Crystal & Space group & System & Functional & Remark & Result \\
\hline
the gas-phase reaction [CuEt]2 → 2 CuEt & - & - & CCSD(T)//PBE0-D3(BJ) & not checked against measurements; the dimer is a loose pair & dissociation enthalpy ΔH at 298 K 149.3 kJ/mol \\
non-crystalline Al$_{2}$O$_{3}$ with 7.2 surface OH groups per square nanometer & - & full inhibitor layer of pinacolborane (bound by HBpin + H* → BC6H12O2* + H2), in-plane cell area 1.11 nm², areal density of 2.7 molecules/nm² & ωB97M-V//r2SCAN+rVV10 & r2SCAN+rVV10 missed its lab check on layers' densities and losses; one patch of a glass that a learned potential made; the slab has a lower form & mean ΔE$_{rxn}$ per molecule -1.73 eV; reaction energy of putting back the most weakly held molecule -1.62 eV \\
rhombohedral BaTiO3 & R3m & B on Ti's site & DFT (r2SCAN) & this charge state isn't settled & Q$_{Bader}$(B), q = +3 2.40 e; Q$_{Bader}$(B), q = +2 2.41 e; Q$_{Bader}$(B), q = -1 2.39 e \\
CH* → C* + H* on N/Ti-terminated TiN(100) & - & - & RPBE//rev-vdW-DF2 & not checked against measurements & energy of reaction with all species adsorbed separately 1.02 eV \\
AlH$_{3}$I(ads) → AlH$_{3}$(ads) + I(ads) on Al-terminated θ-phase CuAl$_{2}$(001) & - & - & rev-vdW-DF2 & - & Al-I separation at the saddle point for the dissociating bond 4.14 Å; abs(ν$_{imag}$) at the TS, rigid slab 22 cm⁻¹; ΔE$_{ZPE}$‡ for the forward reaction -0.03 eV \\
a-Si$_{3}$N$_{4}$ slab terminated by NH$_{2}$ (4.3 nm⁻²) and NH (4.3 nm⁻²) & - & AlCl3 adsorbed, 1.16 nm² supercell, gas pressure 10 Pa & transition-state theory on r2SCAN+rVV10 & not checked against measurements; one patch of a glass that a learned potential made; the slab has a lower form & log10 θ$_{eq}$ of the intact molecule at 250 °C, neglecting reactions 0.0 \\
zinc sulphide (ZnS) & P6$_{3}$mc & prismatic SF lying in the (11-20) plane, one half-crystal displaced by 1/2[1-101] relative to the other & DFT (r2SCAN) & - & dilatation normal to the fault plane 0.255 Å \\
aqueous-phase scission of the zirconium–oxygen bond in ZrF$_{3}$-OZr(OH)$_{3}$ (a molecular model for ZrO$_{2}$) by H$_{2}$O$_{2}$ (whose oxygen–oxygen bond stays intact) & - & 3 additional explicit water molecules, 1 M etchant, pathway in which the metal first binds the incoming group & r2SCAN-D4/SMD//B3LYP-D4 & this method missed its lab check; in ωB97M-V/SMD it lies below a neighboring minimum, so is no barrier from that side; includes the metal's uptake of water; the metal may hold too few waters; forms with a further bridge, which can be much lower, were left out & free energy of the third transition state (Zr–O bond forming, hydrogen transfer) with respect to the isolated reactants at 25 °C -109.5 kJ/mol \\